| compound | space group | method | magnetic moment [Bohr magnetons per atom] |
|---|---|---|---|
| NaPaNp2O8 | C2 | r2SCAN | 0.0 |
| RbNa7Co2O6 | C2/m | r2SCAN | 0.0 |
| VInSn4 | P4/mcc | r2SCAN | 0.0 |
| Ba4InGe | P-1 | r2SCAN | 0.0 |
| La3CrS6 | Pnnm | r2SCAN | 0.3 |
| K2UTiTe4 | P2/m | r2SCAN+rVV10 | 0.5 |
| GdNiB5O10 | P21/c | r2SCAN+U | 0.3 |
| NbSeS | R3m | r2SCAN+rVV10 | 0.0 |